DFT results

crystal; space group; case; method; remark; result; measured
SnCl3; C2/m; at 8 GPa; PBEsol+D3; doubtful: the cells may differ in a second way, such as a distortion that only some of them made, so their differences needn't come from the stated change; V/N 21.3 A^3/atom; -
LaSe2; Immm; -; BLYP; -; V/N 32.1 A^3/atom; -
Mg2CaS3; P-3m1; -; optB88-vdW; -; average electron effective mass 0.50 m₀; -
Au2AgKSe2; C2/m; -; HLE16; -; average electron effective mass 0.62 m₀; -
HgCd5S6; P31m; -; PET-OMat-S (machine-learned potential); -; ΔHf -0.56 eV atom⁻¹; -
CdZnHgSe3; Cc; -; DFT (r2SCAN); -; "orientationally averaged effective hole mass (harmonic average) 0.176 m₀; maximum zone-centre vibrational frequency of the computational cell 207.2 cm⁻¹; mixing energy relative to HgZn2Se3 and HgCd2Se3 in the Cc structure 1.971 meV per atom"; -
tetradymite Bi2Te2S; -; shear strain of +2.4% between the [11-20] and [0001] directions; r2SCAN+rVV10; without LO-TO splitting; maximum zone-center phonon frequency (no LO-TO splitting) 203 cm⁻¹; -
Te2As2S; R-3m; -; rev-vdW-DF2; -; "a 3.925 angstrom; c-axis lattice parameter 28.75 angstrom; ρ 5.677 g/cm³; average nearest-neighbor distance ⟨dNN⟩ 2.772 angstrom; min. As–1NN distance 2.750 angstrom; longest As bond length in the first coordination shell 2.806 angstrom"; -
CuSnBi; F-43m; -; DFT-PBEsol; -; bulk elastic modulus 70 GPa; -
Ni2AuCa2; Immm; using the Ca2RhNi2 cell parameters; DFT (r2SCAN); -; "mean density of states in a window of roughly ±0.2 eV centred on EF 0.530 states/eV per atom; direction-averaged Drude plasma frequency 3.898 eV; bulk resistivity × MFP, directional mean 16.04 10⁻¹⁶ Ω m²"; -
SnPb3Se3Te; R3m; -; DFT-PBEsol; -; ΔHf -0.47 eV atom⁻¹; -
AgNb; P4/nmm; -; TM; -; mean density of states in a window of roughly ±0.2 eV centred on EF 0.784 states/eV per atom; -
Al2GaSc2N5; R3m; -; EV93; -; orientationally averaged effective hole mass (harmonic average) 0.692 m₀; -
In2MgSr; Fm-3m; -; DFT (LDA); -; V/N 25.5 A^3/atom; -
WAl6O12; R-3; -; r2SCAN+D3(BJ)-ATM; -; "mean clamped-ion dielectric constant 3.961; isotropically averaged refractive index n(λ → ∞) 1.990; ne − no -0.035"; -
CsAuH3; I4/mmm; -; r2SCAN+D3(BJ); doubtful; average electron effective mass 0.39 m₀; -
Pb3Hg2ZnS6; P3m1; -; hybrid DFT (HSE06); -; theoretical electronic band gap 1.28 eV; -
Ni2MoW; Pm; -; DFT (r2SCAN); doubtful; average electron speed at the Fermi level 3.290 10⁵ m/s; -
D022 Al3Ta; -; biaxially strained by -1% in the (001) plane; DFT (r2SCAN); -; "a 3.797 angstrom; c-axis lattice parameter 8.537 angstrom; ρ 7.065 g/cm³; average nearest-neighbor distance ⟨dNN⟩ 2.685 angstrom; min. Al–1NN distance 2.685 angstrom; longest Al bond length in the first coordination shell 2.857 angstrom"; "unstrained Al3Ta (D022, I4/mmm): a = 3.842, c = 8.553 Å; unstrained Al3Ta (I4/mmm): density = 7.02 g/cm³ (given as specific gravity)"
ZnCdSSe; Pmm2; +2.4% biaxial (001) strain at constant perpendicular cell length; DFT (r2SCAN); -; "strain energy per atom 10.23 meV per atom; mean in-plane stress σ∥ (positive = tensile) 2.897 GPa"; -
GaCdSbS; R3m; biaxially strained by -2.4% in the (11-20) plane; DFT (LDA); -; V/N 25.0 A^3/atom; -
NiLaCa2Sr; P4/mmm; -; MS-B86bl; -; ΔHf -0.05 eV atom⁻¹; -
Ga5AsSb4; R3m; -; DFT (LDA); -; V/N 26.7 A^3/atom; -
ZnNi4La; Cmmm; -; MACE-MPA-0 (machine-learned potential); -; "Voigt–Reuss–Hill shear modulus 49.31 GPa; VRH-averaged elastic modulus E 129.6 GPa; Hill-averaged Poisson ratio 0.314; polycrystalline longitudinal elastic wave velocity vl 4.727 km/s; vt (polycrystal) 2.460 km/s; Debye temperature derived from elastic moduli 333.0 K"; -
ZnIr2Sn2; P-3m1; -; hybrid DFT (HSE06); -; bulk elastic modulus 163 GPa; -
Bi3S3O2; I4/mmm; -; HSE06+D3(BJ); -; theoretical lowest direct bandgap 0.764 eV; -
YTiN2; R-3m; -; hybrid DFT (HSE06); -; lowest q = 0 optical phonon frequency ν_opt (minus sign if imaginary) 174.8 cm⁻¹; -
EuSi2; I4/mmm; -; HSE12s; -; "mean density of states in a window of roughly ±0.2 eV centred on EF 0.375 states/eV per atom; spin polarisation of the electronic states near the Fermi level 6.12 %; highest spin moment of any atom 6.949 μ_B"; -
Pt2ZrS3Se3; Cm; -; rVV10; -; lowest q = 0 optical phonon frequency ν_opt (minus sign if imaginary) 28.12 cm⁻¹; -
AlCu2BSe4; I-4; -; DFT (LDA); -; orientationally averaged effective hole mass (harmonic average) 0.392 m₀; -
IrW; Cmmm; using the VIr cell parameters; hybrid DFT (HSE06); -; theoretical electronic band gap 0.00 eV; -
TiSnGe2Te2; P4mm; +2.4% uniaxial deformation along [001], cell otherwise fixed; DFT-PBEsol; -; "average nearest-neighbor distance ⟨dNN⟩ 2.877 angstrom; min. Sn–1NN distance 3.049 angstrom; longest Sn bond length in the first coordination shell 3.131 angstrom"; -